First-principles data

* NaSnGaF6 (P312), F_i×, supercell size: 27 atoms, reference: pure elements: SevenNet-0 (machine-learned potential) formation energy E_f -1.45 eV
* Hg4Zn2Se3Te3 (P3m1), Cu substituting for Zn (next to 4 Se), 1 in 6: DFT-PBEsol substitutional energy 1.26 eV
* TaPt2 (Immm): DFT-r2SCAN electronic density of states near the Fermi level (within about 0.2 eV) 0.493 states/eV per atom, mean Fermi velocity ⟨vF⟩ 6.415 10⁵ m/s
* cadmium metastannate (CdSnO3) (P21/m), (0 1 0) facet, slab thickness = 11.4 Å: DFT-HSE06 electron affinity χ 4.39 eV